HSE06 predicts that Zn3HgSSeTe2 (Fmm2) has a calculated Eg of 1.27 eV. HSE06 predicts that the (112̄0) surface plane of InGa₄NAs₄ (R3m) (slab thickness = 5.9 Å) has a calculated Eg of 1.26 eV. HISS gives the (110) surface plane of MgY₂F₈ (C2/m) (slab thickness = 11.0 Å) a calculated Eg of 9.23 eV. HSE12s gives the (311) surface plane of BaBi₃ (Pm3̄m) (slab thickness = 7.6 Å) a calculated Eg of 0.00 eV. r2SCAN+D3(BJ)-ATM gives the (110) surface plane of RhSn₄ (I4₁/acd) (slab thickness = 8.9 Å) a calculated Eg of 0.00 eV. vdW-DF-cx gives a film, in (110) orientation, of MnPtCuAl (with a thickness of about 11 Å) a calculated Eg of 0.00 eV. HSE06 predicts that Ta₂WO₆ (P4₂/mnm) (remark: doubtful) has a calculated Eg of 0.26 eV. HSE06 predicts that Hg2MgZn3SSe5 (Cm) has a calculated Eg of 1.58 eV. HSE06 gives the (11-20) surface of YHfP2 (R-3m) (7.6 Å film) a calculated Eg of 0.00 eV. HSE06 predicts that the (100) surface plane of YTiGe (I4/mmm) (slab thickness = 6.0 Å) has a calculated Eg of 0.00 eV. HISS+SOC predicts that beta-CuCNS (R3m) has a calculated Eg of 4.03 eV. In the lab, it shows an optical gap of 3.6 eV (β, p-type, absorption edge at 345 nm, diffuse reflectance). HSEsol gives a sheet of Th2S2SeH2 (R-3m) (1 layer) a calculated Eg of 3.57 eV.